Simulation summary

ωB97M(2)//PBE0-D3(BJ) predicts that the gas-phase reaction SiH4 → SiH2 + H2 (remark: the same calculation in ωB97M-V missed its lab check on main-group barriers) has an activation enthalpy ΔH‡ at 298 K, one step of 243.6 kJ/mol.